Calculated properties

RbBiO2 [C2/c, #15], (010) face / r²SCAN+rVV10 / surface energy: 0.29 J/m2